Computed values

* Bi₂LaNi (P4/nmm), with the lattice vectors of LaNiSb₂: r2SCAN density of states within about 0.2 eV of the Fermi energy 0.638 states/eV per atom
* Ta2GaSe2 (R-3m): rev-vdW-DF2 density of states within about 0.2 eV of the Fermi energy 0.448 states/eV per atom